Simulation summary

bare α-quartz SiO2(0001), closed by siloxane bridges, band of the scissor of CH2 bonded to C and N (mixed with the antisymmetric deformation of CH3 bonded to N; antisymmetric deformation of CH3 bonded to C; the lower in wavenumber of 2 such; one mode per cell) at the reacting site after the step Hf(NEtMe)4 → Hf(NEtMe)3* + NEtMe*, 1.4 nm² cell; r²SCAN+rVV10 (remark: the product may have lower forms); relative contribution of the named vibration to the band: 51 %
Si(001)-(2×1) surface terminated with hydrogen except at the reaction site, band of the wag of BH2 bonded to Ge and Si (mixed with the Ge-B stretch of BH2 bonded to Ge and Si; bend of SiH bonded to B and two Si; the lower in wavenumber of 2 such; one mode per cell) at the reacting site after the step BH3(g) → BH2* + H* (at the two atoms of one dimer (bare Si and bare Ge)), 2.4 nm² cell; r²SCAN+rVV10 (remark: the product may have lower forms); relative contribution of the named vibration to the band: 42 %
β-Si$_3$N$_4$(0001) (NH$_2$: 6.0 nm⁻², NH: 6.0 nm⁻²), band of the rock of CH3 bonded to C (mixed with the rock of CH2 bonded to C and N; the 3rd highest in wavenumber of 3 such; 2 modes per cell) at the reacting site after the step N-H* + Hf(NEtMe)4 → N-Hf(NEtMe)3* + HNEtMe, 1.5 nm² cell; r²SCAN+rVV10 (remark: the product may have lower forms); relative contribution of the named vibration to the band: 40 %
hydroxylated α-Al$_2$O$_3$(0001) surface with 15.3 bridging OH groups per nm², band of the rock of CH3 bonded to O (2 modes per cell) at the reacting site after the step O-H* + Hf(MeCp)2Me(OMe) → O-Hf(MeCp)2(OMe)* + CH4, 1.4 nm² cell; r²SCAN+rVV10 (remark: the product may have lower forms); relative contribution of the named vibration to the band: 79 %
amorphous HfO2 with 6.7 OH per nm², band of the torsion of OH bonded to Hf (the lower in wavenumber of 2 such; one mode per cell), 1.2 nm² cell; r²SCAN+rVV10 (remark: one small patch, and a learned potential made the glass; less sure, as it couples to atoms that were held); relative contribution of the named vibration to the band: 54 %
(NH$_2$ + H)/AlN(10$\bar{1}$0) at full coverage (one NH$_2$ atop each surface Al, one H atop each surface N), band of the wag of NH2 bonded to Al (one mode per cell) at the reacting site after the step N-H* + Hf(NMe2)4 → N-Hf(NMe2)3* + HNMe2, 0.9 nm² cell; r²SCAN+rVV10 (remark: noisy force constants; the product may have lower forms; less sure, as it couples to atoms that were held); relative contribution of the named vibration to the band: 72 %
hydroxylated MgO(111), with 13.1 bridging OH per nm², band of the Mg-O stretch of OH bonded to three Mg (2 modes per cell) at the reacting site after the step O-H* + MoO2Cl2 → O-MoO2Cl* + HCl, 0.9 nm² cell; r²SCAN+rVV10 (remark: the product may have lower forms; less sure, as it couples to atoms that were held); relative contribution of the named vibration to the band: 46 %
2×1-reconstructed (100) face of germanium with each row consisting of identically oriented OH–Ge–Ge–H dimers, band of the torsion of CH3 bonded to C (mixed with the skeletal bend at N bonded to two C and Hf; 2 modes per cell) at the reacting site after the step O-H* + Hf(NEtMe)4 → O-Hf(NEtMe)3* + HNEtMe, 1.3 nm² cell; r²SCAN+rVV10 (remark: the product may have lower forms); relative contribution of the named vibration to the band: 28 %
pristine Cu(111), band of the bend of NH bonded to C and two Cu (the highest in wavenumber of 4 such; one mode per cell) at the reacting site after the step aniline → NHPh* + H* (aniline dissociates at a bond to H), 0.9 nm² cell; r²SCAN+rVV10 (remark: the product may have lower forms); relative contribution of the named vibration to the band: 60 %
OH-terminated 4H-SiC(0001) (one OH per surface Si atom), band of the bend of OH bonded to Si (2 modes per cell) at the reacting site after the step O-H* + SiMe3(NMe2) → O-SiMe3* + HNMe2, 1.0 nm² cell; r²SCAN+rVV10 (remark: an idealized termination; the product may have lower forms); relative contribution of the named vibration to the band: 78 %